Formula & Space group & Case & Theory & Remark & Result \\
\hline
Cd2SSe & P4/nmm, tetragonal & - & rVV10 & - & lowest optical phonon frequency at Γ (imaginary shown as negative) 38.18 1/cm \\
Ce2TiO6 & P-3m1 & - & SevenNet-l3i5 (machine-learned potential) & - & lowest optical phonon frequency at Γ (imaginary shown as negative) -243.3 1/cm \\
2H delafossite copper(I) gallium oxide & - & -0.8% biaxial strain in the (0001) plane & DFT-PBE & - & lowest optical phonon frequency at Γ (imaginary shown as negative) 51.83 1/cm \\
lead monotelluride & P63/mmc, hexagonal & -3% biaxial strain in the (0001) plane & GFN1-xTB (tight binding) & - & lowest optical phonon frequency at Γ (imaginary shown as negative) 47.74 1/cm \\
TiVO4 & I-4m2, tetragonal & - & SevenNet-l3i5 (machine-learned potential) & - & lowest optical phonon frequency at Γ (imaginary shown as negative) 20.00 1/cm \\
hcp zinc metal & - & -1% uniaxial strain along [0001] & PET-OMat-S (machine-learned potential) & doubtful: it relaxed to a cell whose proportions differ from the given one's by over 8% & lowest optical phonon frequency at Γ (imaginary shown as negative) 67.99 1/cm \\
CsPbCl2Br perovskite & P4/mmm, tetragonal & -3% uniaxial strain along [100] & DFT-PBEsol & - & lowest optical phonon frequency at Γ (imaginary shown as negative) -57.79 1/cm \\
CuAlSSe & R3m, rhombohedral & -0.75% biaxial strain in the (11-20) plane & PET-MAD-S 1.6 (machine-learned potential) & - & lowest optical phonon frequency at Γ (imaginary shown as negative) 59.84 1/cm \\
CrSe2O6 & P21/c, monoclinic & - & PET-OMat-S (machine-learned potential) & - & lowest optical phonon frequency at Γ (imaginary shown as negative) 67.10 1/cm \\
Au2PdSn3 & P-3m1, trigonal & - & DFT-PBEsol & - & lowest optical phonon frequency at Γ (imaginary shown as negative) 33.03 1/cm \\
Na2CdSi & F-43m, cubic & - & DFT (LDA) & doubtful & lowest optical phonon frequency at Γ (imaginary shown as negative) 140.2 1/cm \\
Ga2AlP3 & I-4m2, tetragonal & +0.75% biaxial strain in the (001) plane & MACE-MPA-0 (machine-learned potential) & - & lowest optical phonon frequency at Γ (imaginary shown as negative) 91.78 1/cm \\
SrBi2O6 & P-31m, trigonal & - & BLYP & - & lowest optical phonon frequency at Γ (imaginary shown as negative) 69.49 1/cm \\
AgPt7 & Fm-3m, cubic & - & PET-OMat-S (machine-learned potential) & - & lowest optical phonon frequency at Γ (imaginary shown as negative) 80.13 1/cm \\
KGaF4 & I-4m2 & - & PET-MAD-S 1.6 (machine-learned potential) & - & lowest optical phonon frequency at Γ (imaginary shown as negative) -37.40 1/cm \\
aluminium nitride & - & - & DFT (LDA) & - & lowest optical phonon frequency at Γ (imaginary shown as negative) 238.3 1/cm \\
TiMoN2 & P-6m2, hexagonal & - & PET-MAD-S 1.6 (machine-learned potential) & - & lowest optical phonon frequency at Γ (imaginary shown as negative) 123.2 1/cm \\
InGa2N2As & P3m1, trigonal & - & MACE-MPA-0 (machine-learned potential) & - & lowest optical phonon frequency at Γ (imaginary shown as negative) 67.46 1/cm \\
Na4ZnPAs & R3m & - & MACE-MPA-0 (machine-learned potential) & - & lowest optical phonon frequency at Γ (imaginary shown as negative) 48.07 1/cm \\
ZrN & P63/mmc & -4.5% biaxial strain in the (0001) plane, other dimensions held & DFT-PBEsol & - & lowest optical phonon frequency at Γ (imaginary shown as negative) 213.5 1/cm \\
BaAl2TiO6 & R32, rhombohedral & - & DFT-r2SCAN & - & lowest optical phonon frequency at Γ (imaginary shown as negative) -325.3 1/cm \\
VTaNbC3 & P3m1, trigonal & - & MACE-MPA-0 (machine-learned potential) & - & lowest optical phonon frequency at Γ (imaginary shown as negative) 111.8 1/cm \\
D019 YAl3 & P63/mmc & -3.6% biaxial strain in the (0001) plane & PET-OMAD-S (machine-learned potential) & - & lowest optical phonon frequency at Γ (imaginary shown as negative) 128.6 1/cm \\
cubic perovskite SrTaO3 & Pm-3m & - & PET-OMAD-S (machine-learned potential) & - & lowest optical phonon frequency at Γ (imaginary shown as negative) 59.87 1/cm \\
lanthanum yttriate & P3m1, trigonal & at 10 GPa & PW91 & - & lowest optical phonon frequency at Γ (imaginary shown as negative) 128.1 1/cm \\
Mg3S2Se & P-3m1, trigonal & -1% biaxial strain in the (11-20) plane & DFT (LDA) & - & lowest optical phonon frequency at Γ (imaginary shown as negative) 117.5 1/cm; mean high-frequency relative permittivity 5.886 \\
WTiCAl & R3m, rhombohedral & - & PET-MAD-S 1.6 (machine-learned potential) & - & lowest optical phonon frequency at Γ (imaginary shown as negative) 159.5 1/cm \\
Ni2SSe & P-6m2 & at 3 GPa & PET-MAD-S 1.6 (machine-learned potential) & - & lowest optical phonon frequency at Γ (imaginary shown as negative) 105.0 1/cm \\
Ge2Si & P3m1, trigonal & - & DFT (LDA) & - & lowest optical phonon frequency at Γ (imaginary shown as negative) 61.27 1/cm \\
wurtzite InSb & P63mc & - & DFT-r2SCAN & - & lowest optical phonon frequency at Γ (imaginary shown as negative) 30.43 1/cm \\
ZrGe2WO8 & Cmm2 & - & MACE-MPA-0 (machine-learned potential) & - & lowest optical phonon frequency at Γ (imaginary shown as negative) 87.91 1/cm \\
TaNb3N4 & Pmm2, orthorhombic & +1.5% biaxial strain in the (001) plane & DFT-PBEsol & - & lowest optical phonon frequency at Γ (imaginary shown as negative) 172.4 1/cm \\